Calculated properties

When BaAl2HfO6 (space group P4/mmm, #123) is calculated with DFT (PBEsol), the ΔH_f is -3.01 eV atom⁻¹. When SnGe2SiO8 (space group Immm) is calculated with MACE-MPA-0 (machine-learned potential), the ΔH_f is -1.98 eV atom⁻¹. We ran DFT (PBE) on CuAl2-type CuIn2 and found that its ΔH_f is 0.00 eV atom⁻¹. When Ti3SSe5 (space group P3m1, #156) is calculated with MACE-MPA-0 (machine-learned potential) (remark: doubtful: it includes the strain energy of another functional's geometry), the ΔH_f is -1.11 eV atom⁻¹. When Li6EuAl6 (space group C2/m, #12) is calculated with PBE+U, the ΔH_f is -0.17 eV atom⁻¹. We ran MS2 on Ge2Ga2Se5 (space group P-3m1) (remark: doubtful: it includes the strain energy of another functional's geometry) and found that its ΔH_f is -0.33 eV atom⁻¹. We ran SevenNet-0 (machine-learned potential) on YScN2 (space group P4/mmm, #123) and found that its ΔH_f is -1.78 eV atom⁻¹. We ran RPBE on AgSn2 (space group I4/mmm, #139) and found that its ΔH_f is 0.08 eV atom⁻¹. We ran WC on Cd2PbGeAs4 (space group I-4, #82) and found that its ΔH_f is 0.02 eV atom⁻¹. When cadmium metastannate (space group Pca21, #29) is calculated with PBE+D3(BJ) (remark: doubtful: it includes the strain energy of another functional's geometry), the ΔH_f is -1.41 eV atom⁻¹. When PdNi (space group C2/m) is calculated with DFT (PBE), the ΔH_f is 0.03 eV atom⁻¹. We ran revPBE on Cs2Co3N2S (space group P6/mmm, #191) (remark: doubtful: it includes the strain energy of another functional's geometry) and found that its ΔH_f is 0.41 eV atom⁻¹. When Ta5WN3 (space group Cm, #8) is calculated with DFT (PBE), the ΔH_f is -0.78 eV atom⁻¹. When KScTi2O6 (space group I-42m, #121) is calculated with DFT (PBE) (remark: doubtful: it includes the strain energy of another functional's geometry), the ΔH_f is -2.83 eV atom⁻¹. We ran PW91 on SnSiO3 (space group Cm, #8) (remark: doubtful: it includes the strain energy of another functional's geometry) and found that its ΔH_f is -1.90 eV atom⁻¹. When ScTaInC (space group P3m1) (P3m1 order with 17% unlike pairs) is calculated with SCAN (remark: doubtful: it includes the strain energy of another functional's geometry), the ΔH_f is -0.61 eV atom⁻¹. When Ga2Se2Te (space group R3m, #160) is calculated with vdW-DF2 (remark: doubtful: it includes the strain energy of another functional's geometry), the ΔH_f is -0.18 eV atom⁻¹. When WSO6 (space group P4/mmm, #123) is calculated with SCAN (remark: doubtful: it includes the strain energy of another functional's geometry), the ΔH_f is -0.98 eV atom⁻¹. When TaIr2Ag (space group Fm-3m) is calculated with PET-OMat-S (machine-learned potential), the ΔH_f is -0.17 eV atom⁻¹. We ran rev-vdW-DF2 on PdSeS (space group P21/c, #14) and found that its ΔH_f is -0.31 eV atom⁻¹. When AuBiCr2O6 (space group Pmm2, #25) is calculated with DFT (PBE) (remark: doubtful: it includes the strain energy of another functional's geometry), the ΔH_f is -1.21 eV atom⁻¹. We ran DFT (LDA) on PbGe3 (space group P3m1, #156) and found that its ΔH_f is 0.21 eV atom⁻¹. We ran DFT (PBEsol) on AuCu3Ge4 (space group P2/m) and found that its ΔH_f is 0.03 eV atom⁻¹. We ran PET-OMAD-S (machine-learned potential) on Sc3GaC (space group Pm-3m, #221) and found that its ΔH_f is -0.72 eV atom⁻¹.